Computed values

compound	system	theory	integrated spin magnetization in the atom's Voronoi volume [electrons]
4H-SiC	Al–O defect pair (Al_Si–O_C), 4H polytype, charge 0, spin 1/2, on the hexagonal site of C and the quasi-cubic site of Si, about C1 symmetry, nucleus: Si with 4 C at 1.87 to 1.89 Å, 2.9 Å from the atom with the most spin, the highest in isotropic coupling's size of 3 such	r2SCAN on HSE06 geometries	0.028